## TiPd4Zn3(001) slab in P21, slab: large
r²SCAN results
O adsorption energy (r2SCAN): 0.03 eV
energy of adsorption of CO (r²SCAN meta-GGA): -1.08 eV
r2SCAN adsorption energy of O relative to that of CO: 1.12 eV

## Na4Bi2S(101) slab in I4/mmm
r²SCAN results
O adsorption energy (r2SCAN): -0.15 eV
energy of adsorption of CO (r²SCAN meta-GGA): -0.26 eV
r2SCAN adsorption energy of O relative to that of CO: 0.11 eV

## Hf3Zr2TaC4N2 in Pmma, (001) surface, slab: large
r²SCAN results
O adsorption energy (r2SCAN): -0.64 eV

## Co3NiPt5(001) slab in C2, slab: large
r²SCAN results
O adsorption energy (r2SCAN): 0.97 eV

## HfRu8Si7 in P4/mmm
r²SCAN results
O adsorption energy (r2SCAN): -1.28 eV
E_ads(C) − E_ads(O) (r2SCAN): 3.25 eV

## CaNi3ZnC in P6/mmm
r²SCAN results
remark: −1.70 eV and −1.60 eV on other faces
O adsorption energy (r2SCAN): -1.23 eV

## Ta7Ni18Pd3(001) slab in P21/m
r²SCAN results
O adsorption energy (r2SCAN): -0.70 eV

## Co5Pt4(301) slab in P4/mmm
r²SCAN results
O adsorption energy (r2SCAN): -0.31 eV

## Ta7PtB8(001) slab in Pmmn
r²SCAN results
O adsorption energy (r2SCAN): 0.41 eV
energy of adsorption of OH (r²SCAN meta-GGA): 0.01 eV
r2SCAN adsorption energy of O relative to that of OH: 0.40 eV

## Pt2Ge(001) slab in I4/mmm, slab: large
r²SCAN results
O adsorption energy (r2SCAN): 1.66 eV
energy of adsorption of OH (r²SCAN meta-GGA): -0.35 eV
r2SCAN adsorption energy of O relative to that of OH: 2.02 eV

## V6Ag3C4 in P-31m, (0001) surface, slab: large
r²SCAN results
O adsorption energy (r2SCAN): 1.83 eV

## Co3IrPd4(001) slab in P4mm, slab: large
r²SCAN results
O adsorption energy (r2SCAN): 1.20 eV

## CsNb16C8P4Se8(0001) slab in P-6m2, slab: large
r²SCAN results
O adsorption energy (r2SCAN): 2.34 eV

## Co2Zn in P43212, (001) surface
r²SCAN results
O adsorption energy (r2SCAN): -0.30 eV

## CsTa16C8P4S8 in P-6m2, (0001) surface, slab: large
r²SCAN results
O adsorption energy (r2SCAN): 1.90 eV

## Sc4ZrN5(110) slab in I4/mmm, slab: large
r²SCAN results
O adsorption energy (r2SCAN): -0.40 eV

## Fe2B in Fddd, (013) surface, slab: large
r²SCAN results
O adsorption energy (r2SCAN): -0.98 eV

## Ni2PtSe4(0001) slab in R-3m, slab: large
r²SCAN results
O adsorption energy (r2SCAN): 2.48 eV
energy of adsorption of OOH (r²SCAN meta-GGA): 4.47 eV
r2SCAN adsorption energy of O relative to that of OOH: -1.98 eV

## Pt2AgAu3(001) slab in Cmcm, slab: large
r²SCAN results
O adsorption energy (r2SCAN): 1.40 eV
energy of adsorption of OH (r²SCAN meta-GGA): 0.52 eV
r2SCAN adsorption energy of O relative to that of OH: 0.88 eV

## Heusler Co2FeGe in Fm-3m, (110) surface, slab: large
r²SCAN results
O adsorption energy (r2SCAN): -0.32 eV

## IrB(11-21) slab in P-6m2
r²SCAN results
O adsorption energy (r2SCAN): -0.68 eV
N adsorption energy (r2SCAN): -1.01 eV
E_ads(N) − E_ads(O) (r2SCAN): -0.33 eV

## Fe4Pd5B(001) slab in Cm
r²SCAN results
O adsorption energy (r2SCAN): 0.48 eV